First-principles data

Crystal & Symmetry & System & Theory & Result \\
\hline
Sr$_{4}$Sb$_{2}$O & I4/mmm & lattice fixed to that of Ca$_{4}$Sb$_{2}$O & DFT (PBEsol) & CBM effective mass 0.11 m₀ \\
Zr2WMo3N6 & P3m1 & +2% biaxial strain in the (11-20) plane & DFT (r2SCAN) & lattice constant a 2.954 angstrom; c 17.77 angstrom; volumetric mass density 9.288 g/cm3; average nearest-neighbour interatomic distance 2.210 angstrom; minimum distance from N to its nearest neighbors 2.174 angstrom; maximum first-shell N–neighbour separation r$_{max}$ 2.369 angstrom \\